| Formula | Symmetry | System | Method | Remark | Result |
|---|---|---|---|---|---|
| GeS2 glass | - | reaction S-S + CH3OH → S-OCH3 + H-S of one molecule with one S-S bond, at one 2.06 Å bond picked for a low product, with the attacked S bonded to 1 S and 1 Ge, and the leaving S to 1 S and 1 Ge at an angle of 95° to the bond, in the product | r2SCAN+rVV10 | a learned potential made the glass | net Bader charge of the sulfur atom under attack 0.23 e; net Bader charge on the departing S -0.31 e; net Bader charge on the reacting molecule's O -1.09 e; transferred-H Bader charge 0.01 e |
| amorphous InGaZnO4 of low density (5.24 g/cm³) | - | H atom (neighbours Zn at 1.56 Å (which has 2 O), Zn at 1.99 Å (4 O); nearest O at 2.50 and 2.64 Å) at an O vacancy with one H 2.5 Å away (charge 0; as H on metal; the missing O was bonded to 1 Ga and 2 Zn; the metals nearest to the vacant site are Ga at 1.7 Å, Zn at 1.8 Å, Zn at 2.2 Å, Ga at 3.5 Å and Zn at 3.6 Å) | LAK on r2SCAN geometries | a learned potential made the glass; this form is never the stable one in HSE06 | atomic s spin population ρ_s in the PAW sphere 0.019 electrons |
| α-cristobalite SiO2(101) with 4.9 single silanols per nm² | - | band of the Si-O stretch of OH bonded to Si (mixed with the motion of the slab's own bonds; the higher in wavenumber of 2 such; one mode per cell) at the reacting site after the step O-H* + SiH3(NiPr2) → O-SiH3* + HNiPr2, 1.6 nm² cell | DFT-PBEsol | another conformer than in r2SCAN+rVV10; the product may have lower forms | avg. bond length (stretching bonds) 1.628 Å |
| C | Fd-3m | Cl on C's site, net spin 3 μB at charge 0 and 2 μB at charge -1 | DFT-HSE06 | the spin is unsure; such barriers missed their lab check, and real ones can be far lower | Marcus barrier height for electron trapping at the defect with charge 0 0.42 eV |